Calculated properties

r2SCAN on HSE06 geometries predicts that W on Hf's site next to a vacancy of Hf in monoclinic HfO2 (P21/c) (charge -3, spin 1/2, about C1 symmetry, nucleus: Hf with 7 O at 2.06 to 2.25 Å, 3.48 Å from the atom with the most spin) has a Voronoi spin population of the atom of 0.003 electrons.